Simulation summary

compound, space group, case, observed, method, remark, result
ordered Sn₀.₂₅Ge₀.₅Si₀.₂₅O₂, P4̄, -, -, GGA-PBEsol, -, "lowest ω_opt(Γ) (< 0 if imaginary) 30.41 1/cm; ε∞ (isotropic average) 2.755; n_avg (long-wavelength limit, mean over directions) 1.660; ne − no 0.040"
SnInAgMg, P3m1, -, -, GGA-PBEsol, -, electronic density of states near the Fermi level (within about 0.2 eV) 0.295 states/eV per atom; average vF 9.435 10⁵ m/s; polycrystalline shear modulus in the Voigt-Reuss-Hill approximation 18.01 GPa; VRH Young's modulus 48.38 GPa; C11 66.81 GPa; C12 47.53 GPa
Y2CuIr, P4/mmm, -, -, optB88-vdW, -, electronic density of states near the Fermi level (within about 0.4 eV) 0.610 states/eV per atom
ordered Ba₀.₅Sr₀.₅CO₃, Pm, -, -, GGA-PBEsol, -, volume per atom 14.3 Å^3/atom
ordered Na₀.₅Li₀.₅AuPbTe₂, P2, -3% uniaxial strain along [100], -, PET-OMat-S (machine-learned potential), -, volume per atom 31.5 Å^3/atom
AlInMgO₄, Imma, -, -, r²SCAN, -, "lowest ω_opt(Γ) (< 0 if imaginary) 109.2 1/cm; κl,avg (300 K) 16.75 W/m-K; average κL at 300 K (isotopically pure) 16.84 W/m-K"
ZnCd2HgS3Se, Pm, -, -, MACE-MPA-0 (machine-learned potential), -, transverse wave speed cT in a polycrystalline solid 1.775 km s⁻¹; Debye temperature from elastic constants 201.1 K
RhNbTa₂, P4/mmm, -, -, PET-OMat-S (machine-learned potential), -, lowest ω_opt(Γ) (< 0 if imaginary) 100.5 1/cm
TiNbGeSi₃, C2, on the lattice of HfTiGeSi3, -, r2SCAN-L, -, electronic density of states near the Fermi level (within about 0.2 eV) 0.299 states/eV per atom
CdSbO₂Cl, P2₁/m, -, -, r²SCAN, without LO-TO splitting, top zone-centre optical mode 615 1/cm
Mg5STe4, Imm2, -, -, revPBE0, -, calculated min. direct gap 3.641 eV
Ti₂Zr₃Al, P4/mmm, -, -, PET-OMat-S (machine-learned potential), without LO-TO splitting, top zone-centre optical mode 264 1/cm
ordered In₀.₅Ga₀.₅P₀.₇₅Sb₀.₂₅, Cmm2, -, -, r²SCAN, -, volume per atom 25.0 Å^3/atom
ZnLuPO, R3̄m, -, -, GGA-PBEsol, -, effective mass of electrons 0.32 m0
HfSn2, Cmcm, -2.25% biaxial strain in the (001) plane, -, HSE, -, volume per atom 22.0 Å^3/atom
CuAg, P6₃/mmc, -, -, BEEF-vdW, -, enthalpy of formation 0.32 eV atom⁻¹
Al2B3P5, Imm2, -, -, PET-OMAD-S (machine-learned potential), -, "κl,avg (300 K) 63.09 W/m-K; average κL at 300 K (isotopically pure) 64.12 W/m-K"
Sr2SiF8, C2/m, +3% uniaxial strain along [001], -, r²SCAN, without LO-TO splitting, top zone-centre optical mode 801 1/cm
PdLa₂Si, Amm2, on the lattice of La2CuSi, -, HSE, -, electronic density of states near the Fermi level (within about 0.2 eV) 0.459 states/eV per atom; average vF 2.700 10⁵ m/s
Ir₃Mn, P2/m, -, -, optB88-vdW, doubtful: it includes the strain energy of another functional's geometry, enthalpy of formation -0.12 eV atom⁻¹
Be₃MgSe₃Te, Pmm2, -, -, r²SCAN, -, volume per atom 20.7 Å^3/atom
InMgBr₂Cl, P4/mmm, -, -, GGA-PBEsol, -, volume per atom 26.9 Å^3/atom
ZrLa₂BaO₆, R3, -, -, GGA-PBEsol, -, C13 67.13 GPa; C33 108.3 GPa; C44 34.45 GPa; Poisson's ratio from the Hill-averaged bulk and shear moduli 0.339; aggregate compressional wave velocity VP 5.090 km s⁻¹; transverse wave speed cT in a polycrystalline solid 2.511 km s⁻¹
germanium ditelluride (GeTe₂), I4/mcm, -, "GeTe2 (amorphous): optical gap 0.85 eV (film, as-deposited by vacuum evaporation, Tauc plot)", HSE, -, calculated E_gap 0.00 eV
alpha-tin, Fd3̄m, -, -, rSCAN, -, electronic density of states near the Fermi level (within about 0.2 eV) 0.032 states/eV per atom
Cu2HgSnS2Te2, C2, -, -, r²SCAN, -, enthalpy of formation -0.28 eV atom⁻¹
Ta₂SrBa₃O₉, P3̄m1, +1.2% biaxial strain in the (10-10) plane, -, HSE, -, calculated min. direct gap 5.079 eV; total energy per atom referenced to zero strain 2.416 meV per atom; mean in-plane stress σ∥ (positive = tensile) 2.023 GPa
C15 Co₂Ta, Fd3̄m, -, -, r²SCAN, -, magnetic moment per atom 1.04 Bohr magnetons per atom
LiKS, P6̄m2, -, -, GW (G₀W₀@HSE06), -, calculated min. direct gap 4.807 eV
ordered Cd₀.₅Hg₀.₂₅Zn₀.₂₅S, R3m, +2% uniaxial strain along [1-100], -, HSE, -, ⟨ε⊥⟩ -0.670 %
YRhH6, R-3m, -, -, TASK, -, directionally averaged hole effective mass (harmonic mean) 0.282 m0
Au₂MgBa, R3̄m, -, -, GGA-PBEsol, -, bulk elastic modulus 48 GPa